{"formula": "LiInPI", "sg": "R3m, rhombohedral", "xc": "r²SCAN", "me* [m_0]": 0.41}
{"formula": "HfTi3O8", "sg": "Cmmm", "case": "-1.5% biaxial strain in the (100) plane", "xc": "GLLB-SC", "me* [m_0]": 1.03}
{"formula": "Ge₄N₄OS", "sg": "Cm, monoclinic", "xc": "PBE+D3", "me* [m_0]": 0.30}
{"formula": "Pb₂HfTiO₆", "sg": "P4/mmm, tetragonal", "xc": "GGA-PBEsol", "remark": "doubtful", "me* [m_0]": 0.72}